DFT results

Q: What does r2SCAN give for Cs2MoOCl5 (space group I4mm)?
A: The net magnetic moment μ is 0.11 Bohr magnetons per atom.

Q: What does HSE06 give for the (10-10) surface of Sr3AuIn3Ge2 (space group P-62m) (13.0 Å film)?
A: The electron work function is 2.83 eV.

Task: estimate the SevenNet-l3i5 (machine-learned potential) result for HCdOF (space group No. 31).
Answer: average volume per atom 12.1 A^3/atom

Task: estimate the r2SCAN result for TiMo (100) (space group No. 59) (film 8.9 angstroms in thickness).
Answer: surface energy σ 2.40 J/m^2

Q: What does r2SCAN give for VTaO4 (space group No. 14)?
A: The average volume per atom is 11.1 A^3/atom.

Q: What does r2SCAN give for a neutral Sb vacancy (next to 4 Ga) in Ga5Al2As5Sb2 (space group Cm) (42-atom cell) (remark: doubtful: the moment doesn't fit the electron count, so bands are partly filled on this k-mesh)?
A: The net magnetic moment of the simulation cell (spin only) is 0.513 μB and the largest atomic spin magnetic moment is 0.056 μB.

Task: estimate the MACE-MPA-0 (machine-learned potential) result for LaCO (010) (space group No. 12) (film 5.9 angstroms in thickness).
Answer: surface energy σ 0.90 J/m^2

Q: What does OFR2 give for Cd3Hg2Se2Te3 (space group No. 8) (remark: doubtful: it includes the strain energy of another functional's geometry)?
A: The heat of formation is -0.38 eV/atom.